Simulation summary

* Rh2O3(II)-type gallium oxide, +1% biaxial strain in (010), no Poisson relaxation: r²SCAN strain-induced change in total energy 3.082 meV/atom, mean in-plane stress σ∥ (positive = tensile) 5.125 GPa
* ordered Mg₀.₂₅Zn₀.₂₅Cd₀.₅S₀.₇₅Se₀.₂₅ [Cm, monoclinic]: LDA average electron effective mass 0.13 m₀